Simulation summary

compound & space group & method & band center of the strongest IR absorption [cm-1] & integrated intensity of the strongest infrared absorption band [km/mol] & total integrated IR intensity [km/mol] & frequency of the highest polar LO mode [cm-1] \\
\hline
double perovskite NbScBa2O6 & - & r2SCAN meta-GGA & 212 & 8914 & 14738 & 698 \\
YBiTe3 & R3m & r2SCAN+rVV10 and r2SCAN & 144 & 527 & 1434 & 194 \\
SnTiZr2O8 & P2 & r2SCAN meta-GGA & 440 & 2210 & 16706 & 788 \\
alpha-Cu2P2O7 & - & r2SCAN and HSE06 & 1022 & 2147 & 8661 & 1276 \\
fresnoite-type TiBa2Ge2O8 & P4bm & r2SCAN meta-GGA & 743 & 1849 & 8787 & 935 \\
Na3DyCl6 & P21/c & r2SCAN+rVV10 and r2SCAN & 231 & 155 & 1504 & 300 \\
VAgP2O7 & P2_1/c & r2SCAN+U and HSE06 & 1062 & 2175 & 9781 & 1253 \\
Ca4PrO10B3 & Cm & r2SCAN meta-GGA & 1250 & 3070 & 13521 & 1357 \\